compound, symmetry, system, functional, remark, interaction energy of the pair (negative for attraction) [eV]
Sc6Ga2CN7, Cm, far pair, PET-OMat-S (machine-learned potential), -, 0.855
B2Si13Sn15, P1, far pair, DFT-r2SCAN, doubtful, 0.010
Si7P, "R-3m, #166", close pair, PET-OMAD-S (machine-learned potential), -, 0.150
Cd3Ag2Hg10Te15, "P1, #1", close pair, DFT (LDA), doubtful: it includes the strain energy of another functional's geometry, 0.097
Si6ON7, "Pm, #6", far pair, DFT-PBE, doubtful: it includes the strain energy of another functional's geometry, -1.292
Ga3Al9O16N2, "P1, #1", far pair, DFT (LDA), doubtful: it includes the strain energy of another functional's geometry, 0.033
Y4Sc2In2SN7, "Imm2, #44", far pair, r2SCAN+rVV10, doubtful, 0.116
Ge9Si25P2, "Cm, #8", far pair, MACE-MPA-0 (machine-learned potential), -, -0.080
Sb2Se25, "P1, #1", close pair, DFT-PBE, doubtful: it includes the strain energy of another functional's geometry, 0.473
Y2Sc2Si2O9F, "P1, #1", middle pair, PET-OMat-S (machine-learned potential), -, 1.651
MgAl7P8, "Fmm2, #42", close pair, SevenNet-l3i5 (machine-learned potential), -, 0.240
In8O11N, "P1, #1", close pair, SevenNet-0+D3(BJ) (machine-learned potential), "doubtful: the cells may differ in a second way, such as a distortion that only some of them made, so their differences needn't come from the stated change", 0.538